Computed values

As₂Se₃ (amorphous), reaction As-Se + HF → As-F + H-Se of one molecule with one As-Se bond, at one 2.4 Å bond picked as typical, with the attacked As bonded to 3 Se, and the leaving Se to 2 As at an angle of 106° to the bond, at the transition state / r2SCAN+rVV10 (remark: a learned potential made the glass; the highest of 2 saddles; a higher saddle may lie on the way) / Bader charge on the attacked As atom 1.01 e / net atomic charge of the leaving Se from Bader analysis -0.07 e / Bader charge q of the F from the incoming molecule -0.71 e / net atomic charge of the transferred H from Bader analysis -0.05 e